HSE06 gives the (100) surface plane of Ag₃Cu in P4/nmm (5.7 Å thick) a calculated energy gap of 0.00 eV.

optB88-vdW gives Ru₅AuGa₆ in Immm a calculated energy gap of 0.00 eV.

HSE06 predicts that the (112̄0) surface plane of IrRhCoNi in R3m (3.9 Å thick) has a calculated energy gap of 0.00 eV.

HSE12s predicts that CeSnS₄ in P4/mmm has a calculated energy gap of 0.00 eV.

HSE06 gives the (111) surface of Pt3In8Ga in Pm-3m (11.1 Å film) a calculated energy gap of 0.00 eV.

HSE06 gives Sb₄SiSe₄S₄ in Imm2 a calculated energy gap of 1.23 eV.

HSEsol gives Ni₄Pd₃Al in Fmmm a calculated energy gap of 0.00 eV.

r2SCAN+rVV10 predicts that the (110) surface of FePt5Zn4 in P4/mmm (6.0 Å film) has a calculated energy gap of 0.00 eV.